First-principles data

rev-vdW-DF2 run on the reaction Ru(Me-amd)2* + O* → Ru(Me-amd)* + CH3NC(CH3)(O)NCH3* on Ru(0001), Me-amd: N,N'-dimethylacetamidinate (remark: the saddle is only one stage's, and another may be higher; the barrier may be too low, as DFT didn't follow the whole path; DFT didn't follow the whole path) finished: Ru-N distance in the transition state (breaking bond) = 2.64 Å, C-O distance in the transition state (forming bond) = 1.39 Å, magnitude of the transition state's imaginary frequency (rigid slab) = 116 cm-1, net Bader charge on the adsorbate in the transition state = -0.64 e, zero-point correction to the forward barrier = -0.02 eV
rev-vdW-DF2 run on reaction Ru(Me-amd)2(CO)2* + H* → Ru(Me-amd)(CO)2* + HMe-amd* on Ru/Si-terminated CsCl-type RuSi(110), HMe-amd: N,N'-dimethylacetamidine, Me-amd: N,N'-dimethylacetamidinate (remark: the saddle is only one stage's, and another may be higher; DFT didn't follow the whole path) finished: Ru-N distance in the transition state (breaking bond) = 2.09 Å, N-H distance in the transition state (forming bond) = 1.57 Å, magnitude of the transition state's imaginary frequency (rigid slab) = 753 cm-1, net Bader charge on the adsorbate in the transition state = 0.24 e, zero-point correction to the forward barrier = 0.01 eV